cubic Mn2CoSb(110) (#216) (8.3 Å film) was studied in hybrid DFT (HSE06), where its DOS near EF (about ±0.2 eV) equals 0.238 states/eV per atom, its spin polarisation near the Fermi level equals -4.21 % and its largest atomic spin magnetic moment equals 4.055 Bohr magnetons. Sc2PSe (Pmmn) was studied in hybrid DFT (HSE06), where its calculated band gap equals 0.00 eV. Ag2Au6InSb (C2) was studied in vdW-DF-cx, where its DOS near EF (about ±0.4 eV) equals 0.264 states/eV per atom and its ΔE_mix vs. C2/c AgAu3Sb and C2/c AgAu3In equals -7.006 meV per atom. Within LAK, a sheet of CdMn2Br6 (P-31m) (2 layers) is found to have an E_vac − E_CBM of 3.57 eV. The (11-20) surface of Ir3Co (R-3m) (5.4 Å film) was studied in DFT (PBEsol), where its mean nearest-neighbour distance equals 2.456 angstrom, its slab thickness between the outermost nuclei equals 3.782 angstrom and its min. internuclear distance equals 2.413 angstrom. Within r2SCAN+D3(BJ)+SOC, the point defect v_Sn[0] in monoclinic La4SnSbSe2 (#10) (32-atom cell) is found to have a DOS near EF (about ±0.4 eV) of 0.459 states/eV per atom. Within hybrid DFT (HSE06), triclinic ordered AgGaSe1.75S0.25 (#1) is found to have an E_form of -0.58 eV per atom. monoclinic Ru5PdGa5Pb (#5) (close pair) was studied in OFR2, where its DOS near EF (about ±0.4 eV) equals 0.501 states/eV per atom. Within r2SCAN+rVV10, the (110) surface of NiCu4Al5 (P4/mmm) (8.3 Å film) is found to have a work function of 4.71 eV. Within HISS, the (010) surface of Ag2HgGeSSe3 (Cm) (4.1 Å film) is found to have an E_vac − E_CBM of 3.57 eV. Within PET-OMAD-S (machine-learned potential), the (001) surface of Rh2ZnIn5 (P42/m) (10.7 Å film) is found to have a surface energy per unit area of 1.30 J/m^2. A (110) film of TiRu (about 9 Å thick, with Ta for the outermost Ti) was studied in DFT-LDA, where its DOS near EF (about ±0.2 eV) equals 0.580 states/eV per atom.